Simulation summary

crystal; space group; theory; result
Co4 Ge4 Sc1 Sn2; I-42m; r²SCAN; "⟨V_Bader⟩(Sc) 12.1 Å3; ⟨V_Bader⟩(Co) 13.0 Å3; ⟨V_Bader⟩(Sn) 19.9 Å3; ⟨V_Bader⟩(Ge) 17.7 Å3"
Al4 Cu1 In1 Se8; C2; r²SCAN; "⟨V_Bader⟩(Cu) 15.7 Å3; ⟨V_Bader⟩(In) 20.4 Å3; ⟨V_Bader⟩(Al) 6.4 Å3; ⟨V_Bader⟩(Se) 35.6 Å3"
In1 Pt2 Sn2; P63/mmc; r²SCAN; "⟨V_Bader⟩(Pt) 24.1 Å3; ⟨V_Bader⟩(In) 18.4 Å3; ⟨V_Bader⟩(Sn) 20.4 Å3"
Ir1 La3 Pd1; C2/m; r²SCAN; "⟨V_Bader⟩(La) 29.0 Å3; ⟨V_Bader⟩(Ir) 34.5 Å3; ⟨V_Bader⟩(Pd) 33.7 Å3"